DFT results

1. CaNi2(10-10) surface (P6_3/mmc), 4.3 Å film: GGA-PBEsol electron work function 2.78 eV
2. Au2Ag3(001) surface (C2/m), 9.1 Å film: MS1 electron work function 4.27 eV
3. ZrTaC(110) surface (C2/m), 12.1 Å film: r2SCAN meta-GGA electron work function 2.94 eV
4. RhCo2 (P4/nmm), (001) surface, 10.4 Å film: HSE06 hybrid DFT electron work function 4.50 eV
5. Mg2Rh6C(111) surface (Fm-3m), 9.0 Å film: vdW-DF2 electron work function 4.99 eV
6. Ru6Al5P(001) surface (Immm), 6.3 Å film: r2SCAN meta-GGA electron work function 4.74 eV
7. SrRuSi3(100) surface (I4mm), 4.2 Å film: GGA-PBEsol electron work function 3.75 eV
8. Ca2PtP(010) surface (Amm2), 4.3 Å film: HISS electron work function 2.14 eV
9. ScZrRu2(110) surface (Fm-3m), 4.5 Å film: GGA-PBEsol electron work function 4.16 eV
10. Ag6Cu (R-3), (11-20) surface, 11.2 Å film: vdW-DF2 electron work function 4.36 eV
11. MoRhPt(110) surface (I4mm), 5.8 Å film: GGA-PBEsol electron work function 5.02 eV
12. Ni6SiS2(100) surface (I4mm), 3.5 Å film: r²SCAN+rVV10 electron work function 4.79 eV